{"compound": "monoclinic hafnium oxide", "system": "Ni in an interstitial position, charge -1, spin 1/2, about C1 symmetry, nucleus: Hf with 7 O at 2.10 to 2.29 Å and 1 Ni at 2.61 Å, 2.61 Å from the atom with the most spin", "method": "DD-PBE0 on HSE06 geometries", "remark": "hardly checked against measurements for such a metal; this charge is never the stable one; the orbital term is left out, and may be large; the isotropic part lacks core polarization", "¹⁷⁷Hf isotropic hyperfine parameter a_iso [MHz]": -15.0, "¹⁷⁷Hf anisotropic hyperfine parameter b (A∥ = a + 2b) [MHz]": 0.59}